formula  space group  method  remark  enthalpy of formation [eV atom⁻¹]  experimental value
intermetallic LaLi2Au3  P4/mmm  PBEsol  -  -0.57  -
Pd5Cu  P4/mmm  PET-OMAD-S (machine-learned potential)  -  -0.04  -
mercury zinc telluride Hg3Zn2Te5  Cm  r2SCAN  doubtful: it includes the strain energy of another functional's geometry  -0.33  -
YPt2Ni  P4/mmm  PBEsol  -  -0.78  -
intermetallic Ca2Ir2Al  Immm  r2SCAN  -  -0.69  -
intermetallic AuAg  P4/nmm  PBEsol  -  -0.01  Ag0.5Au0.5 (alloy, Fm-3m): formation enthalpy -0.95 kcal/mol (solid solution)
strontium lead oxide Sr3Pb5O8  Cm  r2SCAN  -  -1.88  -
K5CuAs2  R-3m  r2SCAN  -  -0.46  -
intermetallic WMoRuNi  Pmm2  AM05  -  0.04  -
intermetallic NbIrCo2  Amm2  optB88-vdW  doubtful: it includes the strain energy of another functional's geometry  -0.34  -
intermetallic Mn4CoNi7Al4  P-43m  PBEsol  -  -0.38  -
titanium vanadium chromium nitride Ti2VCr2N5  R3m  r2SCAN  doubtful: it includes the strain energy of another functional's geometry  -1.33  -
Li2BaGeS3Se  Cm  WC  doubtful: it includes the strain energy of another functional's geometry  -1.33  -
Sc2YS  R-3m  HSE06  -  -0.99  -
Cd3Zn2STe4  R3m  HSE06  -  -0.58  -
intermetallic La4Zn3Cu  Pmm2  optB88-vdW  doubtful: it includes the strain energy of another functional's geometry  -0.24  -
Cs2HfClBr5  I4mm  HSE06  -  -1.95  -
AsS2  P21  vdW-DF3-opt2  -  -0.21  -
Mo2AlC MAX phase  P63/mmc  PBEsol  -  -0.22  -
TiMoS2Te2  P-6m2  rev-vdW-DF2  -  -0.78  -
AgMnI4  C2  r2SCAN  not the ground state; doubtful: it includes the strain energy of another functional's geometry  -0.59  -
lead zirconium titanium oxide Pb3ZrTi2O9  Pm  MACE-MPA-0 (machine-learned potential)  -  -2.50  -
Sc3Ge4  Cmcm  r2SCAN  -  -0.75  -
chromium phosphide Cr3P4  Immm  PBEsol  -  -0.41  -
intermetallic CrPt4Au3  I4/mmm  PBEsol  -  -0.02  -
calcium sulfide Ca4S3  R-3m  r2SCAN  -  -2.09  -
laitakarite (Bi4Se3)  R-3m  r2SCAN  -  -0.30  -
intermetallic Rh2Ni12CuAg  Cmmm  SevenNet-0 (machine-learned potential)  -  0.10  -
GaSiP  R3m  PET-OMat-S (machine-learned potential)  -  -0.26  -
intermetallic Hf5Cr  Cmmm  r2SCAN  -  0.14  -
cesium potassium cadmium arsenide CsKCd2As2  P3m1  HSE06  doubtful: it includes the strain energy of another functional's geometry  -0.41  -
Cu3AgSn5  I-4m2  r2SCAN  -  0.08  -